Simulation summary

formula & symmetry & theory & result \\
\hline
As2 Br1 I1 Sr4 & R3̄m & DFT (PBEsol) & static dielectric constant 13 \\
BaY & P-3m1 & DFT (r2SCAN) & volume 44 Å³/atom \\
C1 Si6 Sn1 & Pm & SOGGA & formation energy 0.2 eV/atom \\
Cd1 Ga4 P4 Se1 & R3m & hybrid DFT (HSE06) & computed band gap 2.2 eV \\